Computed values

hybrid DFT (HSE06) predicts that CdHg3ZnS5 (R3m) (at 1.5 GPa) has a calculated lowest direct band-gap energy E_dir of 0.960 eV.
HISS predicts that Ti3Mo3C4N2 (P4mm) has a calculated band-gap energy of 0.00 eV.
DFT (PBEsol) predicts that WNb2AlC2 (P3m1) has an average DOS within approximately ±0.4 eV of the Fermi level of 0.414 states/eV per atom, a GH of 140.4 GPa, a Young's modulus (Voigt–Reuss–Hill average) of 349.8 GPa, a stiffness matrix element C11 of 413.2 GPa, a stiffness matrix element C12 of 150.0 GPa and a stiffness matrix element C13 of 141.0 GPa.
DFT (r2SCAN) predicts that Mg2Y3Sc (P4/mmm) (+3% uniaxial strain along [100]) has a cell volume per atom of 28.4 Å^3/atom.
hybrid DFT (HSE06) gives Sc4N2O3 (No. 12) a calculated band-gap energy of 3.14 eV.
PET-OMat-S (machine-learned potential) predicts that BiHfAl (No. 129) (using the MgHfBi cell parameters) has a minimum optical phonon frequency ω_min at the Γ point (imaginary modes negative) of 54.37 cm⁻¹.
hybrid DFT (HSE06) predicts that Cs2CdTe2 (Ibam) (on the lattice of Fr2CdTe2) has a calculated lowest direct band-gap energy E_dir of 2.651 eV.
HISS gives ZnSnSb2 (I-42d) (-1% uniaxial strain along [110]) a cell volume per atom of 30.9 Å^3/atom.
DFT (PBEsol) gives Pd3CoSi8 (No. 65) a minimum optical phonon frequency ω_min at the Γ point (imaginary modes negative) of 39.85 cm⁻¹, an EPC constant λ of 0.395 and an electron mean free path λ (300 K) of 9.614 nm.
MS-PBEl predicts that Mn2FeCoNi8 (Fmmm) (remark: not the ground state) has a calculated band-gap energy of 0.00 eV.
DFT (PBEsol) predicts that Rb4KH5 (R-3m) (-1% biaxial strain in the (0001) plane) has a cell volume per atom of 24.8 Å^3/atom.
HISS gives W2MoTa (No. 225) (using the TaNbW2 cell parameters) an average DOS within approximately ±0.2 eV of the Fermi level of 0.309 states/eV per atom and a mean Fermi velocity ⟨vF⟩ of 8.641 10⁵ m/s.